Simulation summary

The recoil ejection of Si(OH) from the surface of reconstructed OH-terminated a-SiO₂ surface (kick along the outward normal to the group Si(OH) as a whole, which has 3 Si-O bonds to the surface and whose Si lies 1.69 Å below the highest atom, 1.45 nm² cell at 0 K, one trajectory after a recoil of 25.65 eV) was studied in r2SCAN molecular dynamics (remark: a learned potential made the glass), where its greatest force pulling the Si(OH) back equals 11.83 eV/Å, its rise of the Si(OH) at the greatest force equals 1.01 Å, its angle of its flight from the normal (as the Si(OH) comes clear) equals 31 degrees, its kinetic energy of its lateral motion (as the Si(OH) comes clear) equals 1.10 eV, its kinetic energy of its rotation and vibration (as the Si(OH) comes clear) equals 0.60 eV and its kinetic energy of the slab (as the Si(OH) comes clear) equals 2.32 eV.
Within ωB97M-V/C-PCM//B3LYP-D4, Si-N cleavage by F⁻(aq) + NH₄⁺(aq) in Si(NHSiH₃)F₂-NHSiH₃ (SiN cluster model) (3 further explicit waters, etchant at 1 mol/L, its parts already together, associative path) (remark: this method missed its lab check; a lower path may exist; ωB97M-V's Si-N barriers are far below those from measured etch rates) is found to have a Gibbs energy barrier at 25 °C (largest rise from the reactants or any minimum reached first) of 51.5 kJ/mol and a log10 of the Eyring rate per bond in s⁻¹ (25 °C, 1 mol/L of preassociated etchant) of 3.8.
Within LAK on r2SCAN geometries, a Ga atom (bonded to 4 O; 3.72 Å from the defect) at an O vacancy holding two H (charge 0; as two H on metals; the missing O was bonded to 2 In and 1 Ga; nearest metals Ga at 1.7 Å, In at 2.2 Å, In at 2.2 Å, In at 3.6 Å and Ga at 3.7 Å) in indium gallium oxide (amorphous, 1 In per 1 Ga) (remark: such values missed their lab check; a learned potential made the glass; the sign means little, as η is near 1) is found to have a quadrupole coupling C_Q of ⁷¹Ga of 19.1 MHz.
An O atom (bonded to 3 Ga; to 3 Ga and 1 Zn without the defect; 2.23 Å from the defect) at an O vacancy (charge 0; the missing O was bonded to 3 In and 1 Ga; nearest metals In at 1.7 Å, In at 2.3 Å, Ga at 2.5 Å, Ga at 2.8 Å and In at 2.8 Å) in amorphous In-Ga-Zn oxide (In:Ga:Zn = 2:3:1) was studied in r²SCAN (remark: such values missed their lab check; a learned potential made the glass; the sign means little, as η is near 1), where its quadrupole coupling C_Q of ¹⁷O equals 5.10 MHz and its field-gradient asymmetry η equals 0.98.
Within BEEF-vdW on rev-vdW-DF2 geometries, an ordered monolayer of the phosphonic acid C8H19O3P (R-PO(OH)2 → RPO3H* + H*, R = octyl, H* on a surface anion) on bare tetragonal SrTiO3(001), TiO2-ended (remark: not checked against measurements; a small difference, which magnifies errors; at one density or more, a proton has passed between the heads, so the equation gives their average form) is found to have a reaction energy per added molecule (on going from 3.30 to 4.95 per nm², negative if favourable) of -0.8 eV.
Within HSE06 (partly with r2SCAN force constants) + T-matrix and Boltzmann transport, As_O in indium gallium zinc oxide (R3m) (ordered model, (1 Ga + 3 Zn)-coordinated O site, neutral, 1 unpaired electron, 1e20 defects/cm³, averaged over directions) (remark: the same calculation in r2SCAN missed its lab check; leaves out scattering by the defect's spin or reorientation; the real, disordered material conducts heat much less well) is found to have a lattice thermal conductivity at 300 K (with only the defect's mass change) of 22.9 W/(m K) and a lattice thermal conductivity at 300 K (with only the defect's force-constant change) of 14.5 W/(m K).
Mn on Li's site in ferroelectric LiNbO3 (R3c) was studied in HSE06 (remark: a less sure level; this method missed its lab check on levels), where its emission width at 300 K (hole capture at charge +1) equals 0.82 eV.
InN (P63mc) with C on 2.78% of the In sites (8.9×10²⁰ cm⁻³) (periodic array of neutral dopants, at the undoped r2SCAN lattice, site symmetry m, no spin-orbit coupling) was studied in r²SCAN (remark: not checked against measurements), where its shift on doping of the lowest level into which the valence band edge splits equals -0.150 eV, its spectral weight of the lowest level into which the valence band edge splits equals 11 %, its shift on doping of the second-lowest level into which the valence band edge splits equals -0.072 eV, its spectral weight of the second-lowest level into which the valence band edge splits equals 20 %, its shift on doping of the third-lowest level into which the valence band edge splits equals 0.013 eV and its spectral weight of the third-lowest level into which the valence band edge splits equals 43 %.
Within r2SCAN+rVV10//rev-vdW-DF2, Ru(C2H5)Cp(CO)2_ads → Ru(CH3CH)Cp(CO)2_ads + H_ads on Ru(101̄5) precovered with 8.9 nm⁻² NH (1.69 nm² cell) (remark: the same calculation in rev-vdW-DF2 missed its lab check on clean surfaces' barriers; it binds differently on the clean surface) is found to have an energy of the transition state less that on the clean surface, both relative to the gas of 1.29 eV.
the reaction Ir(EtCp)(cod)* → Ir(cod)* + (EtCp)* on Ir(211) precovered with 5.5 H per nm² (1.82 nm² cell, cod: 1,5-cyclooctadiene) was studied in harmonic transition-state theory on rev-vdW-DF2 (remark: this method missed its lab check on clean surfaces' barriers; an adsorbate's ring lies on the surface, and has nearly left its metal; the barrier may be far too high, as the path may not begin at the reactant's lowest pose; DFT didn't follow the whole path; may be too fast, as any rise to the separated fragments isn't counted), where its log10 of the forward rate constant in s⁻¹ (200 °C) equals -11.1, its log10 of the forward rate constant in s⁻¹ (300 °C) equals -6.4 and its log10 of the forward rate constant in s⁻¹ (400 °C) equals -3.1.
An ordered monolayer of the amine C10H6F17N (R-NH2 → RNH2*, R = 1H,1H,2H,2H-perfluorodecyl) on bare rutile GeO₂(110) (3.74 molecules per nm², 2 per cell) was studied in optB88-vdW on rev-vdW-DF2 geometries (remark: not checked against measurements; sensitive to the slab's thickness), where its reaction energy per molecule (from the uncoated surface and the gas, negative if favourable) equals -2.68 eV.
Within HSE06 (partly with r2SCAN force constants) + T-matrix and Boltzmann transport, Nᵢ in beta-gallia (neutral, 1 unpaired electron, 1e20 defects/cm³) (remark: the same calculation in r2SCAN missed its lab check; leaves out scattering by the defect's spin or reorientation) is found to have a mean phonon-defect scattering rate (1.5 THz) of 1.4 ns⁻¹, a mean phonon-defect scattering rate (2 THz) of 5.6 ns⁻¹, a mean phonon-defect scattering rate (3 THz) of 41 ns⁻¹, a mean phonon-defect scattering rate (4 THz) of 69 ns⁻¹ and a mean phonon-defect scattering rate (6 THz) of 66 ns⁻¹.
Within HSE06 on r2SCAN+rVV10 geometries, Al dopant on the Hf site at the 180° (010) domain wall in orthorhombic Pca2_1 HfO₂ (with the tetragonal pattern kept and the polar layers in register, at -1% biaxial strain across the polar axis, charge -1, defect at (0, 0, 0) of the non-polar parent's cell, one defect per 53 Å² of wall) (remark: not checked against measurements; the wall slides freely from some places; the wall is held partway through a step, so it depends on the defects' spacing; uncorrected for its images' field, which can attract the wall) is found to have a binding energy to the wall (positive if they attract) of 0.272 eV.
a SiH₂I₂ adsorbate on Si-terminated NbSi₂(101̄2) bearing 9.1 Cl atoms nm⁻² (1.53 nm² cell) was studied in rev-vdW-DF2 (remark: this method missed its lab check on clean surfaces; the surface itself rearranges; the layer rearranges into a lower form than its reference; it may split as it lands; the layer has a lower arrangement that the search missed; the search may have missed a lower arrangement of the layer; may include a further rebuilding of the surface), where its adsorption energy (negative if bound) equals -0.38 eV.
gaseous Mn(iPr-amd) (name: (N,N'-diisopropylacetamidinato)manganese) was studied in G0W0@ωB97X-D3(BJ)//ωB97X-D3(BJ) (remark: not checked against measurements), where its binding energy of occupied level 37 (counted from the highest, with levels of like energy grouped) equals 28.8 eV.
Within LDA, tetragonal P42/nmc Hf₀.₅Zr₀.₅O₂ with La substituting 6.25% of the cation sites and H substituting 3.12% of the anion sites (stress-free, one quasi-random Hf15Zr15La2O62H2 cell) (remark: the same calculation in r2SCAN+rVV10 missed its lab check) is found to have an energy relative to the polar Pca21 phase of 29.8 meV per formula unit.
Cr_Sn in rutile stannic oxide (P4₂/mnm) (charge 0, spin 1, about D2h symmetry, nucleus: Cr with 6 O at 1.93 to 1.96 Å, part of the defect and with the most spin) was studied in r2SCAN on HSE06 geometries (remark: not checked against measurements), where its quadrupole coupling eQVzz/h of ⁵³Cr equals 32.2 MHz.
Within HSE06, a regular Ge-Ge bond with added O near the interface of GeO2 on Ge(001) (1.1 Å into the Ge from interface 1) (remark: one site in one model; one charge is only metastable; this method missed its lab check) is found to have a transition level above valence band of Ge (0/-2) of 1.28 eV.
A nearest-neighbor Al_Hf–N_O pair in o-hafnium dioxide (Pca2₁) (charge +3, at a 3-fold site of O, C1 symmetry, atom: the defect's Al, with 4 O, 1 N and 2 Hf as neighbours) was studied in r²SCAN, where its on-site force constant (stiffest axis, with all other atoms held) equals 31.9 eV/Å², its on-site force constant (middle axis, with all other atoms held) equals 22.5 eV/Å² and its on-site force constant (softest axis, with all other atoms held) equals 13.8 eV/Å².
A Zn atom (bonded to 4 O; 3.98 Å from the defect) at an O vacancy (charge +2; the missing O was bonded to 1 Ga and 2 Zn; nearest metals Zn at 2.4 Å, Ga at 2.4 Å, Zn at 3.0 Å, Zn at 3.2 Å and Zn at 3.5 Å) in gallium zinc oxide (amorphous, 1 Ga per 2 Zn) was studied in HSE06 on r2SCAN geometries (remark: such values missed their lab check; a learned potential made the glass), where its quadrupole coupling C_Q of ⁶⁷Zn equals 28.6 MHz.
the reaction SiH3Cl* → SiH2Cl* + H* on Si-terminated PtSi(011) (axes b < a < c) precovered with 6.3 Cl per nm² (1.58 nm² cell) was studied in r2SCAN+rVV10//rev-vdW-DF2 (remark: the same calculation in rev-vdW-DF2 missed its lab check on clean surfaces' barriers), where its activation barrier from the adsorbed reactant equals 0.70 eV and its energy of the transition state relative to the gas-phase reactant equals 0.42 eV.
Within r2SCAN+rVV10 on rescaled rev-vdW-DF2 geometries, the Sb_Ni defect 3.3 Å beneath the Ni/Si-terminated (010) surface of NiSi (axes b < a < c) (remark: the same calculation in rev-vdW-DF2 missed its lab check on pure metals; metastable, as a structure with a displaced host atom lies over 1 eV lower) is found to have a substitution energy (Sb taken from gaseous SbH3 minus 3/2 H2, Ni returned to ferromagnetic solid Ni) of 3.26 eV and a segregation energy (from the like site 5.0 Å deep, negative if this site is favored) of -0.19 eV.
The band of the Si-H stretch of SiH bonded to three Si (one mode per cell) at the reacting site after the step Si2H6(g) → SiH3* + SiH3* (at two bonded surface atoms (bare Si and bare Ge)) on otherwise H-terminated Si(110) (1.3 nm² cell) was studied in r2SCAN+rVV10 (remark: the product may have lower forms), where its harmonic wavenumber equals 2170 cm-1, its anharmonic wavenumber (Morse estimate) equals 2091 cm-1 and its harmonic wavenumber with D in place of H equals 1560 cm-1.
the aqueous equilibrium [WO₃(OH)]⁻ + C₇H₆O₃ ⇌ [WO₂(C₇H₄O₃)(OH)(H₂O)]⁻ (ligand, in any protonation state: salicylate) was studied in PBE0-D3(BJ)/SMD//B3LYP-D4 with no outer waters (remark: not checked against measurements, and ωB97M-V/SMD's mean absolute error on binding constants is 9.3 log units), where its log10 of the equilibrium constant at 25 °C equals 0.4.
Within r²SCAN, the W-N pair (W on Mo's site and interstitial N) in Mo (Im-3m) (108-site supercell, 4.85 Å apart, sharing 1 host neighbour, N beside 6 Mo) is found to have a change in the relaxation volume on pairing of 0.0 Å³, a largest displacement of a host atom of 0.36 Å, a Bader charge of W of -0.12 e, a shortest W-Mo distance of 2.69 Å, a displacement of W off the lattice site of 0.12 Å and a Bader charge of N of -1.51 e.
Within r2SCAN+rVV10 on rescaled rev-vdW-DF2 geometries, near-surface N migration away from the bulk at stepped Rh(211) (1.4 N atoms/nm², from its most stable site 2.15 to 4.3 Å deep to that up to 2.15 Å deep) (remark: the same calculation in rev-vdW-DF2 missed its lab check; the slab may have a lower magnetic state) is found to have an overall barrier (without zero-point energy) of 1.20 eV.
The ligand transfer O* + NbCl5 → O-NbCl4* + Cl*, which hands Cl to a top Al atom (originally bonded to 3 O) on bare a-Al₂O₃ (1.11 nm² cell) was studied in ωB97M-V//r2SCAN+rVV10 (remark: not checked against measurements; a ligand has nearly transferred in the adsorbed state; one patch of a glass that a learned potential made), where its adsorption energy before reaction (negative if bound) equals -2.88 eV.
Sb_N in zirconium mononitride (Fm3̄m) was studied in r²SCAN, where its Bader charge of Sb equals -1.39 e, its magnetic moment of Sb equals 0 μB, its relaxation volume equals 24.3 Å³, its shortest Sb-Zr distance equals 2.57 Å and its shortest Sb-N distance equals 3.29 Å.
Cd_Si in molybdenum disilicide (I4/mmm) was studied in PBEsol on r2SCAN geometries (remark: not checked against measurements; may not be converged with the cell's size), where its solution energy (against bulk Cd and bulk Si) equals 2.72 eV.
Within r2SCAN with a full core hole, an O atom (neighbours Ga at 1.84 Å (which has 4 O), Ga at 1.98 Å (5 O), Ga at 2.00 Å (5 O)) in gallium zinc oxide (amorphous, 5 Ga per 1 Zn) (defect-free, quenched sample 5, 1 eV broadening, energy scale calibrated to ZnO's measured peak) (remark: such values missed their lab check; a learned potential made the glass) is found to have an onset of the O K-edge absorption (where the cross-section reaches 0.25 Mb) of 532.49 eV, a centroid of the O K-edge absorption (over 528 to 548 eV) of 538.71 eV, a peak energy of the O K-edge absorption (1st of 2 peaks) of 534.1 eV and a peak energy of the O K-edge absorption (2nd of 2 peaks) of 542.1 eV.
Within r2SCAN+rVV10//rev-vdW-DF2, adsorbed Al(CH₃CH(CH₂)CH₃)2[MeC(NMe)2] on the aluminum/ruthenium-terminated (110) surface of RuAl (Me-amd: N,N'-dimethylacetamidinate) (remark: the same calculation in rev-vdW-DF2 missed its lab check; the slab's lower magnetic state isn't used) is found to have an adsorption energy (negative if bound) of -3.11 eV and a formation energy (against Al(s), CH4(g), NH3(g) and H2(g)) of 6.53 eV.
the gas-phase dissociative ionization e⁻ + HfF4(AsH3) → HfF3(AsH3) + F⁺ + 2 e⁻ was studied in CCSD(T)//ωB97X-D3(BJ) (remark: not checked against measurements), where its thermochemical threshold energy at 0 K equals 24.37 eV.